Calculated properties

## a rearranged form of amorphous Ta2O5 with OH, after adsorbing 0.8 HF per nm², 1.27 nm² cell
r2SCAN+rVV10 results
remark: from a provisional projection; one patch of a glass that a learned potential made
F-Ta ICOHP (avg.), added F attached to 1 Ta: -6.30 eV
avg. F-Ta bond order from ICOBI, added F on 1 Ta: 0.72

## *MoO(NH₃)Cl₂ → *MoO(HCl)(NH₂)Cl on β-Mo₂N(001) (Mo/N termination)
rev-vdW-DF2 results
remark: this method missed its lab check; only an estimate, as no saddle converged
activation energy from the adsorbed reactant: 1.96 eV

## gas-phase dissociation CH3CO⁺ → CMe + O⁺, parent molecule: acetyl radical
ωB97M-V//ωB97X-D3(BJ) results
remark: not checked against measurements
fragmentation energy at 0 K: 14.67 eV

## wurtzite GaN co-doped with Mg (8.33% of cation sites) and Si (8.33% of cation sites), (0001) growth plane, -2% biaxial strain, disorder represented by a single quasi-random Ga₄₀Mg₄Si₄N₄₈ supercell
LDA results
remark: not checked against measurements
lattice constant a: 3.084 Å
lattice constant c: 5.181 Å

## amorphous In-Zn oxide (In:Zn = 1:1), O atom (bonded to 3 In and 1 Zn; 3.60 Å from the defect) at an O vacancy holding one H (charge -1; as H on metal; the missing O was bonded to 4 In; nearest metals In at 1.9 Å, In at 2.1 Å, In at 2.3 Å, In at 2.6 Å and Zn at 3.1 Å)
r²SCAN results
remark: not checked against measurements; a learned potential made the glass; it may ionize in a larger cell; metals trap two of the electrons, and in HSE06 such forms are almost never as stable as charge +1; without the cell's charged background, about 0.2 eV higher per unit of positive charge; with the core hole its sign may differ
O 1s binding energy shift in the initial-state approximation, relative to the O mean in the pristine film: 0.12 eV
initial-state contribution to the O 1s binding energy shift, referenced to the same atom with no defect present: -0.01 eV

## bare Si(100), with buckled dimers (p(2×2)), Br atom (in Br3Ti; bonded to Ti) of reacted TiBr4 (split into Br3Ti (on Si) and Br (on Si)), coverage 0.85 per nm²
r2SCAN+rVV10 results
remark: other products may be lower
Br-Ti bond distance: 2.35 Å
height relative to the topmost heavy atom of the surface before adsorption: 3.7 Å

## amorphous InGaZnO_x (In/Ga/Zn molar ratio 2/2/1), Ga atom (bonded to 4 O at 1.79 to 1.87 Å), melt-quench model no. 1, without defects
r²SCAN results
remark: such values missed their lab check; a learned potential made the glass
⁷¹Ga quadrupole coupling constant (C_Q): 14.8 MHz
EFG asymmetry parameter η: 0.82

## α-quartz SiO2(0001) with 9.7 geminal silanols per nm², band of the bend of OH bonded to Si (the higher in wavenumber of 2 such; 7 modes per cell), slab model with a cell area of 1.4 nm²
r2SCAN+rVV10 results
remark: such values missed their lab check in r2SCAN+rVV10
harmonic frequency ω of the band's lowest-frequency mode: 1062 cm-1
harmonic wave number of the uppermost mode in the band: 1097 cm-1

## bare monoclinic HfO2(-111), F atom (in F5Mo; bonded to Mo, and to Hf of the surface; one of 2 alike) of reacted MoF6 (split into F5Mo (on Hf and O) and F (on Hf)), coverage 0.76 per nm²
PBEsol ΔSCF on r2SCAN+rVV10 geometries results
remark: not checked against measurements; other products may be lower
F 1s CLS vs. Mo-bonded F in gas-phase MoF₆: -2.45 eV

## clean (110) surface of tungsten, reaction Hf(OtBu)4 → Hf(OtBu)3* + OtBu* (Hf(OtBu)4 = tetrakis(tert-butoxo)hafnium), 1.48 nm² periodic slab model
r2SCAN+rVV10 results
remark: crowded by its periodic images
partial charge of the reacting W atom at the transition state from Bader analysis: 0.40 e
partial charge of the reacting Hf atom at the transition state from Bader analysis: 2.08 e
partial charge of the reacting O atom at the transition state from Bader analysis: -1.17 e

## a-Si₃N₄ with 4.3 NH₂/nm² and 4.3 NH/nm², reaction Ru(tmm)(CO)3 → Ru(tmm)(CO)2* + CO (Ru(tmm)(CO)3 = tricarbonyl(trimethylenemethane)ruthenium) at a full inhibitor layer of 2,2,6,6-tetramethyl-3,5-heptanedione (enol) (bound by Hthd + NH2* → C11H19O2* + NH3; 1.7 per nm²), in-plane cell area 1.16 nm², pressure of the gas 10 Pa
transition-state theory on ωB97M-V//r2SCAN+rVV10 results
remark: not checked against measurements; from a constrained structure, not a true saddle; its edge-sharing tetrahedra may be unusually reactive; one patch of a glass that a learned potential made; the slab has a lower form; with estimated vibrations
log10 of the forward rate constant from the adsorbed state (s⁻¹) at 250 °C: -32.9

## TiP-type HfAs, r2SCAN-relaxed structure
HSE06 results
(ρ₀λ)_a, constant mean free path: 24.9 ×10⁻¹⁶ Ω m²
(ρ₀λ)_c, constant mean free path: 40.5 ×10⁻¹⁶ Ω m²
ρλ product (constant mean free path, from the direction-averaged conductivity): 28.5 ×10⁻¹⁶ Ω m²

## SiH₃(ad) on a Ru(0001) slab preloaded with 2.5 acac ligands per nm², 1.59 nm² cell, acac: acetylacetonate
optB88-vdW//rev-vdW-DF2 results
remark: the same calculation in rev-vdW-DF2 missed its lab check on clean surfaces; the clean surface's cell may differ in width
coverage-induced change in adsorption energy from the clean surface (positive if weaker): 0.30 eV

## amorphous In-Ga-Zn oxide (In:Ga:Zn = 3:1:2), Zn atom (bonded to 4 O; 3.92 Å from the defect) at an O vacancy (charge +2; the missing O was bonded to 2 In and 2 Zn; nearest metals Zn at 2.1 Å, In at 2.4 Å, In at 2.5 Å, Zn at 2.5 Å and In at 3.2 Å)
HSE06 on r2SCAN geometries results
remark: such values missed their lab check; a learned potential made the glass
C_Q(⁶⁷Zn): 23.9 MHz

## CHCC/Mo(110) adsorption system
rev-vdW-DF2 results
shortest adsorbate-to-substrate C–Mo bond distance: 2.06 Å
maximum C–C bond distance in the adsorbate: 1.45 Å
C-H bond length of the adsorbed species: 1.10 Å

## HCl adsorbed on fluorinated hexagonal La2O3(0001), with 15.0 F per nm², molecular adsorption, coverage 0.83 nm⁻²
r2SCAN+rVV10 results
remark: one of several forms of this termination; the surface is metastable, as it has a lower form; at best metastable, as a reacted form is lower in r2SCAN+rVV10
shortest Cl(adsorbate)-La(surface) bond length: 3.17 Å
shortest H···F hydrogen-bond distance (adsorbate Cl-H donor): 1.82 Å
largest change in d(Cl–H) from the free to the adsorbed molecule: 0.025 Å